Computed values

| Crystal | Space group | System | Functional | Remark | Result |
|---|---|---|---|---|---|
| BaRuO3 (barium ruthenium oxide) | P63mc | under biaxial strain of +1.5% in the (10-10) plane | r²SCAN | - | density of states N(E) averaged over approximately EF ± 0.2 eV 0.661 states/eV per atom; ΔE vs. the undeformed cell 3.307 meV per atom; mean in-plane stress (negative in compression) 2.712 GPa |
| intermetallic AlGa2 | I4/mmm | using the InGa2 cell parameters | PBEsol | doubtful | average band velocity magnitude at EF 11.28 10⁵ m/s |
| intermetallic RhPtAl2 | P4/mmm | - | HSE06 | - | density of states N(E) averaged over approximately EF ± 0.2 eV 0.202 states/eV per atom; average band velocity magnitude at EF 10.75 10⁵ m/s |
| SmPt2Zn2 | P4/mmm | - | PBEsol+U | - | density of states N(E) averaged over approximately EF ± 0.2 eV 1.117 states/eV per atom; spin polarisation in the vicinity of the Fermi level 61.84 % |
| HfNbSnS6 (hafnium niobium tin sulfide) | R3 | - | rVV10 | - | density of states N(E) averaged over approximately EF ± 0.2 eV 0.251 states/eV per atom; VRH shear modulus G 21.73 GPa; Hill Young's modulus EH 54.32 GPa; second-order elastic constant C11 114.8 GPa; second-order elastic constant C12 30.98 GPa; second-order elastic constant C13 11.65 GPa |
| Ba4Sr3MgGe4 (barium strontium magnesium germanide) | Pm | under biaxial strain of +2.25% in the (001) plane, other dimensions fixed | HSE06 | - | calculated lowest direct band-gap energy E_dir 0.541 eV; mean in-plane stress (negative in compression) 1.400 GPa |
| intermetallic Ni5Al | P4/mmm | - | PET-OMat-S (machine-learned potential) | - | formation enthalpy -0.18 eV atom⁻¹ |
| C16H10HgN4O2 | P-1 | at 2 GPa | r²SCAN+D3(BJ) | - | calculated lowest direct band-gap energy E_dir 1.799 eV |